Computed values

formula; space group; case; theory; remark; result
rhombohedral In2Ga3N5; R3m, no. 160; -; PET-OMAD-S (machine-learned potential); without LO-TO splitting; highest phonon wavenumber at q = 0 (without LO–TO splitting) 687 cm^-1
trigonal Rb2NaTa3O9; P-3m1, no. 164; on the lattice of K2NaTa3O9; DD-r²SCANH; -; calculated energy gap 4.21 eV
trigonal TaTi2C2N; P3m1, no. 156; -; SCAN; -; formation energy per atom -1.17 eV per atom
monoclinic Rb2CsKAg4S4; C2/m, no. 12; -; PET-OMat-S (machine-learned potential); without LO-TO splitting; highest phonon wavenumber at q = 0 (without LO–TO splitting) 257 cm^-1